Computed values

a-InGaZnO4 cooled at a rate of 270 × 10¹² K/s, In atom (bonded to 5 O at 2.08 to 2.20 Å), melt-quench model no. 8, without defects by LAK on r2SCAN geometries (remark: such values missed their lab check, which had only other elements; a learned potential made the glass) -> nuclear quadrupole interaction constant C_Q(¹¹⁵In) 256 MHz
amorphous In-Ga-Zn oxide (In:Ga:Zn = 2:1:1), In atom (bonded to 5 O; 3.55 Å from the defect) at interstitial H (charge -1; as a hydroxyl; nearest metals Ga at 2.5 Å, Ga at 2.6 Å, In at 2.8 Å, Ga at 3.1 Å and Ga at 3.1 Å) by HSE06 on r2SCAN geometries (remark: such values missed their lab check, which had only other elements; a learned potential made the glass; it may ionize in a larger cell; metals trap two of the electrons, and in HSE06 such forms are almost never as stable as charge +1; includes a lasting rearrangement of the glass; the sign means little, as η is near 1) -> nuclear quadrupole interaction constant C_Q(¹¹⁵In) -327 MHz